Simulation summary

CHCC/Ir(100) adsorption system
functional: rev-vdW-DF2
smallest bond length between C of the adsorbate and Ir of the surface: 1.97 Å
longest intra-adsorbate C-C bond length: 1.37 Å
d_C–H of the adsorbed species: 1.09 Å